DFT results

Calculations on aqueous-phase Si–O bond scission by H₃PO₄ + H₃O⁺ in the SiO₂ model cluster Si(OH)₂F-OSiH₃ (reactants plus 3 explicit H2O, preformed etchant complex conc. 1 M, associative mechanism) with ωB97M-V/C-PCM//B3LYP-D4 (remark: this method missed its lab check; in ωB97M-V/SMD it lies below a neighboring minimum, so is no barrier from that side) yield a Gibbs energy of the second transition state relative to the separated reactants (2 H transfers, 25 °C) of 64.4 kJ/mol and a Gibbs energy of the third transition state relative to the separated reactants (Si-O breaks, 25 °C) of 61.6 kJ/mol.
With ωB97M-V/SMD//B3LYP-D4, we obtain for wet-chemical oxidation by aqueous HO₂⁻ of the Si-H bond in SiF₃-H (stepwise oxidation mechanism, 3 additional explicit waters, etchant concentration 1 mol/L) (remark: this method missed its lab check; probably too high, as this functional overestimates saddles with a long O-O bond) a Gibbs energy of the second transition state relative to the separated reactants (H-O forms, Si-H breaks and O-O breaks, 25 °C) of 14.8 kJ/mol.